With DFT (PBEsol), we obtain for V2PdLi (space group P4/mmm) (remark: doubtful: the cell is unstable against strain in DFT) an elastic stiffness c11 of 120.5 GPa, an elastic stiffness c12 of 196.2 GPa, an elastic stiffness c13 of 111.7 GPa, an elastic stiffness c33 of 212.3 GPa and an elastic stiffness c44 of 70.66 GPa.
Calculations on zinc germanium nitride (ZnGeN2) (space group R-3m) with PET-OMAD-S (machine-learned potential) yield an elastic stiffness c11 of 122.0 GPa, an elastic stiffness c12 of 40.21 GPa, an elastic stiffness c13 of 72.57 GPa, an elastic stiffness c33 of 375.6 GPa and an elastic stiffness c44 of -88.76 GPa.
With PET-OMat-S (machine-learned potential), we obtain for Zr7Mo (space group I4/mmm) an elastic stiffness c11 of 107.5 GPa, an elastic stiffness c12 of 74.27 GPa, an elastic stiffness c13 of 80.31 GPa, an elastic stiffness c33 of 93.08 GPa and an elastic stiffness c44 of -6.42 GPa.
Calculations on Au6Al (space group R-3) with EAM (force field) (remark: doubtful: it relaxed to a cell whose proportions differ from the given one's by over 8%) yield an elastic stiffness c11 of 180.3 GPa, an elastic stiffness c12 of 118.7 GPa, an elastic stiffness c13 of 102.2 GPa, an elastic stiffness c33 of 202.9 GPa and an elastic stiffness c44 of 13.10 GPa.
Calculations on MgPbZn2Se4 (space group I-42m) with DFT (r2SCAN) yield an elastic stiffness c11 of 61.17 GPa, an elastic stiffness c12 of 44.49 GPa, an elastic stiffness c13 of 44.09 GPa, an elastic stiffness c33 of 66.42 GPa and an elastic stiffness c44 of -6.02 GPa.
With PET-MAD-S 1.6 (machine-learned potential), we obtain for cesium tetrathioarsenate (Cs3AsS4) (space group I-43m) (remark: doubtful: the cell is unstable against strain in DFT) an elastic stiffness c11 of 35.68 GPa, an elastic stiffness c12 of 5.42 GPa and an elastic stiffness c44 of -6.42 GPa.
With MACE-MPA-0 (machine-learned potential), we obtain for MnPtCoSn (space group F-43m) (remark: doubtful: the cell is unstable against strain in DFT) an elastic stiffness c11 of 165.1 GPa, an elastic stiffness c12 of 176.4 GPa and an elastic stiffness c44 of 87.29 GPa.
With DFT (PBEsol), we obtain for CaZn2O3 (space group P3m1) an elastic stiffness c11 of 159.1 GPa, an elastic stiffness c12 of 94.66 GPa, an elastic stiffness c13 of 76.39 GPa, an elastic stiffness c33 of 202.1 GPa and an elastic stiffness c44 of -4.00 GPa.
Calculations on PdAu2Al4 (space group R-3m) with SevenNet-l3i5 (machine-learned potential) yield an elastic stiffness c11 of 102.0 GPa, an elastic stiffness c12 of 102.2 GPa, an elastic stiffness c13 of 91.96 GPa, an elastic stiffness c33 of 177.9 GPa and an elastic stiffness c44 of 33.26 GPa.
With optB88-vdW, we obtain for ZrPdAuPb (space group F-43m) (remark: doubtful: the cell is unstable against strain in DFT) an elastic stiffness c11 of 116.9 GPa, an elastic stiffness c12 of 124.1 GPa and an elastic stiffness c44 of 40.90 GPa.
With PET-OMat-S+D3(BJ) (machine-learned potential), we obtain for silicon diselenide (SiSe2) (space group P-3m1) (at the lattice parameters of SiS2) an elastic stiffness c11 of 225.3 GPa, an elastic stiffness c12 of 72.78 GPa, an elastic stiffness c13 of 31.46 GPa, an elastic stiffness c33 of 72.65 GPa and an elastic stiffness c44 of -3.27 GPa.
Calculations on Sc4SnSb2Se (space group I-42m) with DFT (r2SCAN) yield an elastic stiffness c11 of 44.77 GPa, an elastic stiffness c12 of 45.62 GPa, an elastic stiffness c13 of 43.85 GPa, an elastic stiffness c33 of 54.43 GPa and an elastic stiffness c44 of 6.14 GPa.